DFT results

- Hf2YRbO6 in P4/mmm, tetragonal: DFT (PBE) (remark: doubtful) hole effective mass mh* harmonically averaged over directions 1.281 m_e